Simulation summary

r²SCAN predicts that Sn3Ti5 (0001) in P6_3/mcm has a surface energy γ of 1.51 J m-2.
r²SCAN+rVV10 predicts that the (011) surface of I3Br in P-1 has a surface energy γ of 0.13 J m-2.